Simulation summary

We ran r2SCAN+rVV10 with HSE06 band edges on O on I's site in α-TiNI (space group Pmmn) (in equilibrium with the phases into which the crystal would decompose) and found that its formation energy with Fermi level in mid gap is 1.24 eV.